F-43m GaP host with germanium incorporated at 3.12% of the phosphorus lattice positions (7.7×10²⁰ cm⁻³), periodic dopants in charge state q = 0, undoped lattice parameters from r2SCAN, w/o SOC
functional: LAK on r2SCAN geometries
remark: not checked against measurements
dopant scattering potential for holes (rms matrix element times cell volume, between states 0.58 Å⁻¹ apart and 0.27 eV from the band edge): 130 eV Å³